{"formula": "P63/mmc Sr(0001) on P21/c Co2Al9(101)", "xc": "r2SCAN+rVV10", "work of separation [J/m²]": 1.70, "shortest distance across [Å]": 2.99, "contact potential [eV]": -1.29}
{"formula": "Cs2O(0001) [R-3m] on top of Ba2ZrO4(001) [I4/mmm]", "xc": "r2SCAN+rVV10", "work of separation [J/m²]": 0.261, "shortest distance across [Å]": 3.42, "interface dipole [eV]": -0.0524}